Computed values

r2SCAN+rVV10 predicts that SiBN glass (atomic ratio Si:B:N = 19:29:52, 3.108 g/cm3) (remark: a learned potential made the glass) has an E-modulus of 345 GPa, an average nearest-neighbor bond length of 1.615 angstrom, an energy of formation of -0.964 eV per atom and a pressure P of 5.3 GPa.
r2SCAN+rVV10 predicts that amorphous C57B43 at 3.048 g/cm³ (remark: a learned potential made the glass) has an E-modulus of 578 GPa, an average coordination number Z of 4.49, an average nearest-neighbor bond length of 1.614 angstrom, an energy of formation of 0.491 eV per atom and a pressure P of 25 GPa.
r2SCAN+rVV10 gives amorphous C50B26N24 at 3.153 g/cm³ (remark: a learned potential made the glass) an E-modulus of 629 GPa, an average coordination number Z of 3.69, an average nearest-neighbor bond length of 1.530 angstrom, an energy of formation of 0.0498 eV per atom and a pressure P of 16 GPa.
r2SCAN+rVV10 predicts that B0.5C0.056N0.444:H glass (10 at.% H, 2.497 g/cm3) (remark: a learned potential made the glass) has an E-modulus of 276 GPa, an average coordination number Z of 3.35, an average nearest-neighbor bond length of 1.504 angstrom, an energy of formation of -0.711 eV per atom and a pressure P of 2.4 GPa.
r2SCAN+rVV10 gives amorphous C at 3.639 g/cm³ (remark: a learned potential made the glass) an E-modulus of 1130 GPa, an average coordination number Z of 3.96, an average nearest-neighbor bond length of 1.506 angstrom, an energy of formation of 0.614 eV per atom and a pressure P of 42 GPa.
r2SCAN+rVV10 predicts that Si0.42N0.58:H glass (12 at.% H, 2.571 g/cm3) (remark: a learned potential made the glass) has an E-modulus of 194 GPa, an average nearest-neighbor bond length of 1.761 angstrom, an energy of formation of -0.944 eV per atom and a pressure P of -6.9 GPa.
r2SCAN+rVV10 gives C:H glass (8 at.% H, 2.425 g/cm3) (remark: a learned potential made the glass) an E-modulus of 338 GPa, an average coordination number Z of 3.25, an average nearest-neighbor bond length of 1.458 angstrom, an energy of formation of 0.531 eV per atom and a pressure P of 4.6 GPa.
r2SCAN+rVV10 gives Si0.229B0.257N0.514:H glass (30 at.% H, 2.051 g/cm3) (remark: a learned potential made the glass) an E-modulus of 94.6 GPa, an average nearest-neighbor bond length of 1.606 angstrom, an energy of formation of -0.710 eV per atom and a pressure P of 1.2 GPa.
r2SCAN+rVV10 gives SiCN glass (atomic ratio Si:C:N = 23:46:31, 2.755 g/cm3) (remark: a learned potential made the glass) an E-modulus of 265 GPa, an average coordination number Z of 3.28, an average nearest-neighbor bond length of 1.628 angstrom, an energy of formation of -0.153 eV per atom and a pressure P of -0.69 GPa.
r2SCAN+rVV10 predicts that SiC glass (atomic ratio Si:C = 5:95, 3.218 g/cm3) (remark: a learned potential made the glass) has an E-modulus of 702 GPa, an average coordination number Z of 3.86, an average nearest-neighbor bond length of 1.583 angstrom, an energy of formation of 0.612 eV per atom and a pressure P of 6.7 GPa.
r2SCAN+rVV10 predicts that BC3H glass (2.406 g/cm3) (remark: a learned potential made the glass) has an E-modulus of 306 GPa, an average coordination number Z of 3.68, an average nearest-neighbor bond length of 1.549 angstrom, an energy of formation of 0.366 eV per atom and a pressure P of 11 GPa.
r2SCAN+rVV10 gives Si0.345C0.19N0.466:H glass (42 at.% H, 2.480 g/cm3) (remark: a learned potential made the glass) an E-modulus of 165 GPa, an average coordination number Z of 3.65, an average nearest-neighbor bond length of 1.749 angstrom, an energy of formation of -0.520 eV per atom and a pressure P of 9.3 GPa.
r2SCAN+rVV10 gives B0.234C0.628N0.138:H glass (6 at.% H, 2.664 g/cm3) (remark: a learned potential made the glass) an E-modulus of 381 GPa, an average coordination number Z of 3.44, an average nearest-neighbor bond length of 1.516 angstrom, an energy of formation of 0.213 eV per atom and a pressure P of 7.7 GPa.
r2SCAN+rVV10 predicts that Si0.3C0.3N0.4:H glass (50 at.% H, 2.302 g/cm3) (remark: a learned potential made the glass) has an E-modulus of 139 GPa, an average coordination number Z of 3.70, an average nearest-neighbor bond length of 1.734 angstrom, an energy of formation of -0.405 eV per atom and a pressure P of 13 GPa.
r2SCAN+rVV10 gives amorphous C65Si30N5 at 2.896 g/cm³ (remark: a learned potential made the glass) an E-modulus of 309 GPa, an average coordination number Z of 3.66, an average nearest-neighbor bond length of 1.754 angstrom, an energy of formation of 0.380 eV per atom and a pressure P of 2.3 GPa.
r2SCAN+rVV10 gives Si–C–O–H glass (16 at.% Si, 30 at.% C, 10 at.% O and 44 at.% H, 2.336 g/cm3) (remark: a learned potential made the glass) an E-modulus of 143 GPa, an average nearest-neighbor bond length of 1.725 angstrom, an energy of formation of -0.400 eV per atom and a pressure P of 12 GPa.
r2SCAN+rVV10 predicts that C9H glass (3.112 g/cm3) (remark: a learned potential made the glass) has an E-modulus of 738 GPa, an average coordination number Z of 3.75, an average nearest-neighbor bond length of 1.515 angstrom, an energy of formation of 0.508 eV per atom and a pressure P of 18 GPa.
r2SCAN+rVV10 predicts that SiCN glass (atomic ratio Si:C:N = 73:7:20, 2.512 g/cm3) (remark: a learned potential made the glass) has an E-modulus of 149 GPa, an average nearest-neighbor bond length of 2.112 angstrom, an energy of formation of -0.130 eV per atom and a pressure P of -1.9 GPa.
r2SCAN+rVV10 predicts that C:H glass (36 at.% H, 2.759 g/cm3) (remark: a learned potential made the glass) has an E-modulus of 537 GPa, an average coordination number Z of 3.81, an average nearest-neighbor bond length of 1.497 angstrom, an energy of formation of 0.340 eV per atom and a pressure P of 39 GPa.
r2SCAN+rVV10 gives amorphous N38Si32H30 at 2.581 g/cm³ (remark: a learned potential made the glass) an E-modulus of 164 GPa, an average nearest-neighbor bond length of 1.748 angstrom, an energy of formation of -0.709 eV per atom and a pressure P of 2.9 GPa.
r2SCAN+rVV10 gives B–C glass (5 at.% B and 95 at.% C, 3.159 g/cm3) (remark: a learned potential made the glass) an E-modulus of 769 GPa, an average coordination number Z of 3.84, an average nearest-neighbor bond length of 1.545 angstrom, an energy of formation of 0.562 eV per atom and a pressure P of 6.1 GPa.
r2SCAN+rVV10 gives SiBCN glass (atomic ratio Si:B:C:N = 22:36:24:18, 2.424 g/cm3) (remark: a learned potential made the glass) an E-modulus of 221 GPa, an average nearest-neighbor bond length of 1.732 angstrom, an energy of formation of -0.174 eV per atom and a pressure P of -3.0 GPa.
r2SCAN+rVV10 predicts that Si–C–O–H glass (8 at.% Si, 35 at.% C, 7 at.% O and 50 at.% H, 1.895 g/cm3) (remark: a learned potential made the glass) has an E-modulus of 78.9 GPa, an average nearest-neighbor bond length of 1.644 angstrom, an energy of formation of -0.301 eV per atom and a pressure P of 5.6 GPa.
r2SCAN+rVV10 gives B–C glass (59 at.% B and 41 at.% C, 1.949 g/cm3) (remark: a learned potential made the glass) an E-modulus of 213 GPa, an average coordination number Z of 3.95, an average nearest-neighbor bond length of 1.646 angstrom, an energy of formation of 0.373 eV per atom and a pressure P of -5.3 GPa.